DFT results

Task: estimate the PBEsol result for Mo incorporated on the B sublattice in zinc blende boron phosphide (in the q = -1 charge state) (remark: from a small supercell, whose images affect the defect strongly).
Answer: direction-independent on-site spring constant k of molybdenum 27.9 eV/Å²

Task: estimate the r2SCAN result for Mo incorporated on the Ga sublattice in wurtzite gallium nitride (charge state +1, 2 unpaired electrons).
Answer: on-site spring constant k$_{min}$ of molybdenum in the most compliant direction 18.6 eV/Å², on-site force constant of Mo along the intermediate principal axis 23.8 eV/Å² and maximum principal value of the onsite force-constant tensor Φ$_{ii}$ of the molybdenum atom 23.8 eV/Å²

Q: What does PBEsol give for interstitial Mo in 4H-silicon carbide (4H, neutral charge state) (remark: from a small supercell, whose images affect the defect strongly; the force constants are rough)?
A: The on-site spring constant k$_{min}$ of molybdenum in the most compliant direction is 25.2 eV/Å², the on-site force constant of Mo along the intermediate principal axis is 47.2 eV/Å² and the maximum principal value of the onsite force-constant tensor Φ$_{ii}$ of the molybdenum atom is 47.2 eV/Å².

Q: What does PBEsol give for Mo incorporated on the Al sublattice in corundum (alumina) (charge state 0, 3 unpaired spins)?
A: The on-site spring constant k$_{min}$ of molybdenum in the most compliant direction is 29.7 eV/Å², the on-site force constant of Mo along the intermediate principal axis is 34.1 eV/Å² and the maximum principal value of the onsite force-constant tensor Φ$_{ii}$ of the molybdenum atom is 34.1 eV/Å².